Simulation summary

Calculations on RuFe₂ZnC (P4/mmm) with LDA+SOC yield a magnetic moment per atom of 0.69 μB per atom. Calculations on LiYbSe₂ (R3̄m) (keeping the LiYbS₂ lattice) with r2SCAN (remark: 4f levels left out) yield a harmonic mean of the directional hole effective masses of 0.501 m_e. With optB88-vdW, we obtain for InGa2BSb4 (R3m) an E_f of 0.15 eV/atom. With LAK, we obtain for Zr₅Se₄ (I4/m) (remark: doubtful: it includes the strain energy of another functional's geometry) an E_f of -1.14 eV/atom. With r2SCAN, we obtain for ordered Cd₀.₂₅Zn₀.₅Hg₀.₂₅Te (I4̄) an electron effective mass of 0.07 m_e. Calculations on 2H-CdI₂ with LDA (remark: without LO-TO splitting) yield a highest phonon wavenumber at q = 0 (without LO–TO splitting) of 137 cm⁻¹. Calculations on Mo7Co (Im-3m) with PET-OMat-S (machine-learned potential) (remark: without LO-TO splitting) yield a highest phonon wavenumber at q = 0 (without LO–TO splitting) of 265 cm⁻¹. With rev-vdW-DF2, we obtain for ordered In₀.₁₂₅Ga₀.₈₇₅Se₀.₆₂₅S₀.₃₇₅ (P3m1) (at 3 GPa) a V/N of 22.5 Å³/atom. Calculations on NbAu (P4/mmm) with r2SCAN (remark: doubtful: two programs disagree under PBEsol) yield a ⟨dNN⟩ of 2.881 Å. Calculations on AuPd3 (Cmmm) (at 1.5 GPa) with MACE-MPA-0 (machine-learned potential) yield a V/N of 15.9 Å³/atom. With mBEEF, we obtain for AgCuS (Pnma) (remark: doubtful) an electron effective mass of 0.96 m_e. Calculations on As2S2Se (R-3m) with HSE06+D3(BJ) (remark: doubtful: it includes the strain energy of another functional's geometry) yield an E_f of -0.08 eV/atom. With r²SCAN+D3(BJ), we obtain for C₉H₆FNO₃Te (P1̄) (remark: doubtful) a harmonic mean of the directional hole effective masses of 2.686 m_e. With r2SCAN, we obtain for Cs₂U₂O₇ (C2/m) ((001) biaxial strain, ε∥ = +2.25%, ε⊥ = 0) a lowest Γ-point phonon frequency excluding acoustic modes (imaginary reported as negative) of 37.83 cm⁻¹, an average ε∞ of 3.650 and a zero-frequency electronic refractive index (directional average) of 1.910. Calculations on Ta₄Ir (I4/m) with HISS yield a calculated energy gap of 0.00 eV. With r²SCAN+SOC, we obtain for YGaPbSi (P4/mmm) a V/N of 22.2 Å³/atom. With r2SCAN, we obtain for NbAl₂Co (I4/mmm) (FM) a D(E) averaged from about 0.4 eV below to about 0.4 eV above EF of 0.629 states/eV per atom, a spin polarisation near the Fermi level of -31.78 % and a maximum spin magnetic moment on a single atom of 2.060 μB. With optB88-vdW, we obtain for TiIrSi (Pnma) (uniaxially strained by +1% along [001]) a D(E) averaged from about 0.4 eV below to about 0.4 eV above EF of 0.662 states/eV per atom. With PBEsol, we obtain for BaZnPb₂ (I4/mmm) (uniaxially strained by +0.5% along [110]) a D(E) averaged from about 0.2 eV below to about 0.2 eV above EF of 0.475 states/eV per atom, a total energy per atom referenced to zero strain of 0.084 meV per atom and a σ_uniaxial (tensile > 0) of 0.228 GPa. Calculations on LiHfRhGe (F4̄3m) with r2SCAN yield a calculated energy gap of 1.71 eV. With MACE-MPA-0 (machine-learned potential), we obtain for Zn₂P₂O₇ (P2₁/c) a bulk modulus B0 of 102 GPa. Calculations on ordered Sc₀.₂Al₀.₈N (Immm) with LAK yield an electron effective mass of 0.57 m_e. With r²SCAN-L, we obtain for Pd₄Cu₃Ge (I4/mmm) a D(E) averaged from about 0.2 eV below to about 0.2 eV above EF of 0.323 states/eV per atom. Calculations on HfTaSnSe₆ (Cm) with rev-vdW-DF2 yield a V/N of 24.7 Å³/atom.